| Crystal | Space group | Case | Functional | Result |
|---|---|---|---|---|
| Y4CoAl3W4O24 | P1 | - | the Bethe-Salpeter equation (on r2SCAN's bands) | E$_{b}$^BSE (lowest singlet exciton) 1.675 eV; energy of the first non-dark singlet exciton relative to the lowest singlet 1219 meV; E(S$_{1}$) − E(T$_{1}$) 629.5 meV |
| Ca2PdV2O8 | C2/m | - | the Bethe-Salpeter equation (on r2SCAN's bands) | E$_{b}$^BSE (lowest singlet exciton) 1.834 eV; E(S$_{1}$) − E(T$_{1}$) 491.7 meV; first bright exciton's oscillator strength in its most strongly absorbed polarisation 2.2 per nm³; first bright exciton's total oscillator strength 0.74 per nm³; energy of the first non-dark singlet exciton relative to the lowest singlet 1088 meV; energy separation from S$_{1}$ to the first bright excitonic state 1246 meV |
| Mg$_{11}$Zn(NO$_{3}$)$_{2}$(OH)$_{14}$F$_{8}$ | P1 | - | the Bethe-Salpeter equation (on r2SCAN's bands) | E$_{b}$^BSE (lowest singlet exciton) 3.500 eV; E(S$_{1}$) − E(T$_{1}$) 458.4 meV; energy of the first non-dark singlet exciton relative to the lowest singlet 2674 meV |
| Te$_{3}$SeO$_{8}$ | P$\bar{1}$ | - | the Bethe-Salpeter equation (on r2SCAN's bands) | E$_{b}$^BSE (lowest singlet exciton) 0.454 eV; E(S$_{1}$) − E(T$_{1}$) 230.3 meV; first bright exciton's oscillator strength in its most strongly absorbed polarisation 2.1 per nm³; first bright exciton's total oscillator strength 0.70 per nm³; energy of the first non-dark singlet exciton relative to the lowest singlet 0.000 meV; energy separation from S$_{1}$ to the first bright excitonic state 0.000 meV |
| SiB$_{2}$C$_{4}$SOClF$_{27}$ | P1 | gap: G0W0 | the Bethe-Salpeter equation (on r2SCAN's bands) | E$_{b}$^BSE (lowest singlet exciton) 4.084 eV; energy separation from S$_{1}$ to the first bright excitonic state 0.000 meV; energy of the first non-dark singlet exciton relative to the lowest singlet 0.000 meV; first bright exciton's total oscillator strength 0.12 per nm³; first bright exciton's oscillator strength in its most strongly absorbed polarisation 0.4 per nm³; E(S$_{1}$) − E(T$_{1}$) 1570.0 meV |
| H$_{12}$B$_{3}$P$_{2}$N | Amm2 | - | the Bethe-Salpeter equation (on r2SCAN's bands) | E$_{b}$^BSE (lowest singlet exciton) 0.939 eV; energy separation from S$_{1}$ to the first bright excitonic state 0.000 meV; energy of the first non-dark singlet exciton relative to the lowest singlet 0.000 meV; E(S$_{1}$) − E(T$_{1}$) 479.2 meV |
| CsIO$_{3}$ | R3m | - | the Bethe-Salpeter equation (on r2SCAN's bands) | E$_{b}$^BSE (lowest singlet exciton) 0.597 eV; energy separation from S$_{1}$ to the first bright excitonic state 0.000 meV; energy of the first non-dark singlet exciton relative to the lowest singlet 0.000 meV; first bright exciton's total oscillator strength 1.82 per nm³; first bright exciton's oscillator strength in its most strongly absorbed polarisation 2.7 per nm³; E(S$_{1}$) − E(T$_{1}$) 476.7 meV |
| (B$_{3}$P$_{4}$H$_{16}$)(BF$_{4}$) | P2$_{1}$/m | - | the Bethe-Salpeter equation (on r2SCAN's bands) | E$_{b}$^BSE (lowest singlet exciton) 1.576 eV; E(S$_{1}$) − E(T$_{1}$) 575.4 meV; first bright exciton's oscillator strength in its most strongly absorbed polarisation 15.2 per nm³; first bright exciton's total oscillator strength 5.05 per nm³; energy of the first non-dark singlet exciton relative to the lowest singlet 0.000 meV; energy separation from S$_{1}$ to the first bright excitonic state 0.000 meV |
| CaSeO3 | Pnma | - | the Bethe-Salpeter equation (on r2SCAN's bands) | E$_{b}$^BSE (lowest singlet exciton) 1.227 eV; energy separation from S$_{1}$ to the first bright excitonic state 87 meV; energy of the first non-dark singlet exciton relative to the lowest singlet 87 meV; first bright exciton's total oscillator strength 1.28 per nm³; first bright exciton's oscillator strength in its most strongly absorbed polarisation 3.8 per nm³; E(S$_{1}$) − E(T$_{1}$) 870.8 meV |
| NaScSe2O6 | P-3, #147 | - | the Bethe-Salpeter equation (on r2SCAN's bands) | E$_{b}$^BSE (lowest singlet exciton) 1.070 eV; energy separation from S$_{1}$ to the first bright excitonic state 0.000 meV; energy of the first non-dark singlet exciton relative to the lowest singlet 0.000 meV; first bright exciton's total oscillator strength 3.19 per nm³; first bright exciton's oscillator strength in its most strongly absorbed polarisation 4.8 per nm³; E(S$_{1}$) − E(T$_{1}$) 678.8 meV |
| KMoSbO$_{5}$ | P2$_{1}$/c | - | the Bethe-Salpeter equation (on r2SCAN's bands) | E$_{b}$^BSE (lowest singlet exciton) 1.310 eV; E(S$_{1}$) − E(T$_{1}$) 352.1 meV; first bright exciton's oscillator strength in its most strongly absorbed polarisation 2.7 per nm³; first bright exciton's total oscillator strength 0.89 per nm³; energy of the first non-dark singlet exciton relative to the lowest singlet 169 meV; energy separation from S$_{1}$ to the first bright excitonic state 169 meV |
| BPH$_{4}$ | Amm2 | - | the Bethe-Salpeter equation (on r2SCAN's bands) | E$_{b}$^BSE (lowest singlet exciton) 1.092 eV; energy separation from S$_{1}$ to the first bright excitonic state 0.000 meV; energy of the first non-dark singlet exciton relative to the lowest singlet 0.000 meV; first bright exciton's total oscillator strength 11.72 per nm³; first bright exciton's oscillator strength in its most strongly absorbed polarisation 35.2 per nm³; E(S$_{1}$) − E(T$_{1}$) 304.5 meV |
| BeXeF$_{2}$ | C222$_{1}$ | - | the Bethe-Salpeter equation (on r2SCAN's bands) | E$_{b}$^BSE (lowest singlet exciton) 1.062 eV; E(S$_{1}$) − E(T$_{1}$) 98.0 meV; first bright exciton's oscillator strength in its most strongly absorbed polarisation 6.9 per nm³; first bright exciton's total oscillator strength 4.58 per nm³; energy of the first non-dark singlet exciton relative to the lowest singlet 0.000 meV; energy separation from S$_{1}$ to the first bright excitonic state 0.000 meV |
| KMg$_{2}$ScS$_{4}$ | P$\bar{3}$m1 | gap: G0W0 | the Bethe-Salpeter equation (on r2SCAN's bands) | E$_{b}$^BSE (lowest singlet exciton) 0.607 eV; splitting between the lowest singlet exciton and the first bright exciton 60 meV; energy of the first non-dark singlet exciton relative to the lowest singlet 60 meV; first bright exciton's total oscillator strength 1.92 per nm³; first bright exciton's oscillator strength in its most strongly absorbed polarisation 2.9 per nm³; E(S$_{1}$) − E(T$_{1}$) 34.4 meV |
| (S$_{6}$)(As$_{4}$O$_{6}$) | R$\bar{3}$m | - | the Bethe-Salpeter equation (on r2SCAN's bands) | E$_{b}$^BSE (lowest singlet exciton) 1.281 eV; energy of the first non-dark singlet exciton relative to the lowest singlet 700 meV; E(S$_{1}$) − E(T$_{1}$) 342.9 meV |
| tetragonal BaO$_{2}$ | - | - | the Bethe-Salpeter equation (on r2SCAN's bands) | E$_{b}$^BSE (lowest singlet exciton) 0.628 eV; E(S$_{1}$) − E(T$_{1}$) 984.4 meV; first bright exciton's oscillator strength in its most strongly absorbed polarisation 0.4 per nm³; first bright exciton's total oscillator strength 0.25 per nm³; energy of the first non-dark singlet exciton relative to the lowest singlet 45 meV; splitting between the lowest singlet exciton and the first bright exciton 45 meV |
| K3TaO4 | P2/c | gap: G0W0 | the Bethe-Salpeter equation (on r2SCAN's bands) | E$_{b}$^BSE (lowest singlet exciton) 1.382 eV; energy separation from S$_{1}$ to the first bright excitonic state 116 meV; energy of the first non-dark singlet exciton relative to the lowest singlet 57 meV; first bright exciton's total oscillator strength 0.17 per nm³; first bright exciton's oscillator strength in its most strongly absorbed polarisation 0.5 per nm³; E(S$_{1}$) − E(T$_{1}$) 375.9 meV |
| (Se$_{2}$S$_{2}$)(SO$_{3}$F)$_{2}$ | P$\bar{1}$ | - | the Bethe-Salpeter equation (on r2SCAN's bands) | E$_{b}$^BSE (lowest singlet exciton) 0.923 eV; energy separation from S$_{1}$ to the first bright excitonic state 394 meV; energy of the first non-dark singlet exciton relative to the lowest singlet 123 meV; first bright exciton's total oscillator strength 0.48 per nm³; first bright exciton's oscillator strength in its most strongly absorbed polarisation 1.4 per nm³; E(S$_{1}$) − E(T$_{1}$) 1080.9 meV |
| K$_{2}$Cu$_{3}$S$_{2}$Cl | R$\bar{3}$m | - | the Bethe-Salpeter equation (on r2SCAN's bands) | E$_{b}$^BSE (lowest singlet exciton) 0.422 eV; energy separation from S$_{1}$ to the first bright excitonic state 0.000 meV; energy of the first non-dark singlet exciton relative to the lowest singlet 0.000 meV; first bright exciton's total oscillator strength 2.17 per nm³; first bright exciton's oscillator strength in its most strongly absorbed polarisation 3.2 per nm³; E(S$_{1}$) − E(T$_{1}$) 32.9 meV |
| CsFeAlH$_{6}$ | C2/m | - | the Bethe-Salpeter equation (on r2SCAN's bands) | E$_{b}$^BSE (lowest singlet exciton) 1.878 eV; energy separation from S$_{1}$ to the first bright excitonic state 1284 meV; energy of the first non-dark singlet exciton relative to the lowest singlet 1284 meV; first bright exciton's total oscillator strength 0.43 per nm³; first bright exciton's oscillator strength in its most strongly absorbed polarisation 1.3 per nm³; E(S$_{1}$) − E(T$_{1}$) 487.1 meV |
| K$_{2}$Cu$_{3}$O$_{2}$I | R$\bar{3}$m | - | the Bethe-Salpeter equation (on r2SCAN's bands) | E$_{b}$^BSE (lowest singlet exciton) 0.710 eV; energy separation from S$_{1}$ to the first bright excitonic state 191 meV; energy of the first non-dark singlet exciton relative to the lowest singlet 191 meV; first bright exciton's total oscillator strength 1.74 per nm³; first bright exciton's oscillator strength in its most strongly absorbed polarisation 2.6 per nm³; E(S$_{1}$) − E(T$_{1}$) 288.1 meV |
| Ca$_{2}$HBr$_{2}$F | P$\bar{4}$m2 | - | the Bethe-Salpeter equation (on r2SCAN's bands) | E$_{b}$^BSE (lowest singlet exciton) 0.687 eV; energy separation from S$_{1}$ to the first bright excitonic state 0.000 meV; energy of the first non-dark singlet exciton relative to the lowest singlet 0.000 meV; first bright exciton's total oscillator strength 3.80 per nm³; first bright exciton's oscillator strength in its most strongly absorbed polarisation 11.4 per nm³; E(S$_{1}$) − E(T$_{1}$) 378.4 meV |
| delafossite CuGaO$_{2}$ | R$\bar{3}$m | - | the Bethe-Salpeter equation (on r2SCAN's bands) | E$_{b}$^BSE (lowest singlet exciton) 0.274 eV; energy of the first non-dark singlet exciton relative to the lowest singlet 249 meV; E(S$_{1}$) − E(T$_{1}$) 114.2 meV |
| Ca$_{4}$CoHf$_{5}$Ti$_{5}$TaO$_{28}$ | P1 | - | the Bethe-Salpeter equation (on r2SCAN's bands) | E$_{b}$^BSE (lowest singlet exciton) 1.992 eV; energy of the first non-dark singlet exciton relative to the lowest singlet 1778 meV; E(S$_{1}$) − E(T$_{1}$) 661.4 meV |
| Rb$_{2}$Er(SeO$_{3}$)F$_{3}$ | R3m | gap: G0W0 | the Bethe-Salpeter equation (on r2SCAN's bands) | E$_{b}$^BSE (lowest singlet exciton) 1.712 eV; energy separation from S$_{1}$ to the first bright excitonic state 0.000 meV; energy of the first non-dark singlet exciton relative to the lowest singlet 0.000 meV; first bright exciton's total oscillator strength 1.74 per nm³; first bright exciton's oscillator strength in its most strongly absorbed polarisation 2.6 per nm³; E(S$_{1}$) − E(T$_{1}$) 1136.9 meV |
| AgMg$_{2}$AlS$_{4}$ | I$\bar{4}$2m | - | the Bethe-Salpeter equation (on r2SCAN's bands) | E$_{b}$^BSE (lowest singlet exciton) 0.205 eV; E(S$_{1}$) − E(T$_{1}$) 63.2 meV; first bright exciton's oscillator strength in its most strongly absorbed polarisation 1.4 per nm³; first bright exciton's total oscillator strength 0.46 per nm³; energy of the first non-dark singlet exciton relative to the lowest singlet 0.000 meV; splitting between the lowest singlet exciton and the first bright exciton 0.000 meV |
| Rb7Th2Se9 | P2/m | - | the Bethe-Salpeter equation (on r2SCAN's bands) | E$_{b}$^BSE (lowest singlet exciton) 1.129 eV; energy of the first non-dark singlet exciton relative to the lowest singlet 0.000 meV; E(S$_{1}$) − E(T$_{1}$) 490.1 meV |
| Ba6CoSc2Ta3O18 | P-3m1 | - | the Bethe-Salpeter equation (on r2SCAN's bands) | E$_{b}$^BSE (lowest singlet exciton) 1.882 eV; E(S$_{1}$) − E(T$_{1}$) 684.1 meV |
| CH$_{3}$BO$_{2}$N$_{2}$ | P2$_{1}$ | - | the Bethe-Salpeter equation (on r2SCAN's bands) | E$_{b}$^BSE (lowest singlet exciton) 2.261 eV; E(S$_{1}$) − E(T$_{1}$) 252.1 meV; first bright exciton's oscillator strength in its most strongly absorbed polarisation 28.1 per nm³; first bright exciton's total oscillator strength 9.37 per nm³; energy of the first non-dark singlet exciton relative to the lowest singlet 1 meV; energy separation from S$_{1}$ to the first bright excitonic state 796 meV |
| rhombohedral double perovskite Ba$_{2}$BiSbO$_{6}$ | - | - | the Bethe-Salpeter equation (on r2SCAN's bands) | E$_{b}$^BSE (lowest singlet exciton) 0.370 eV; E(S$_{1}$) − E(T$_{1}$) 143.2 meV; first bright exciton's oscillator strength in its most strongly absorbed polarisation 5.3 per nm³; first bright exciton's total oscillator strength 3.51 per nm³; energy of the first non-dark singlet exciton relative to the lowest singlet 0.000 meV; splitting between the lowest singlet exciton and the first bright exciton 0.000 meV |
| Be$_{2}$B$_{3}$C$_{2}$N$_{7}$ | P1 | - | the Bethe-Salpeter equation (on r2SCAN's bands) | E$_{b}$^BSE (lowest singlet exciton) 0.446 eV; E(S$_{1}$) − E(T$_{1}$) 111.5 meV; first bright exciton's oscillator strength in its most strongly absorbed polarisation 7.2 per nm³; first bright exciton's total oscillator strength 2.39 per nm³; energy of the first non-dark singlet exciton relative to the lowest singlet 0.000 meV; energy separation from S$_{1}$ to the first bright excitonic state 0.000 meV |
| Li$_{3}$TlF$_{6}$ | P31c | gap: G0W0 | the Bethe-Salpeter equation (on r2SCAN's bands) | E$_{b}$^BSE (lowest singlet exciton) 1.475 eV; energy separation from S$_{1}$ to the first bright excitonic state 82 meV; energy of the first non-dark singlet exciton relative to the lowest singlet 42 meV; first bright exciton's total oscillator strength 0.43 per nm³; first bright exciton's oscillator strength in its most strongly absorbed polarisation 1.3 per nm³; E(S$_{1}$) − E(T$_{1}$) 1008.2 meV |